Simulation summary

Crystal  Space group  Case  Functional  Result  measured
titanium gallium boride (Ti3GaB)  #221  -  PBEsol  lowest q = 0 optical phonon frequency ν_opt (minus sign if imaginary) 151.9 1/cm  -
15R-SiC  R3m  +1.6% uniaxial strain along [11-20]  MGGAC  calculated electronic band gap 2.55 eV  unstrained SiC (15R, R3m): band gap = 3.0 eV (indirect)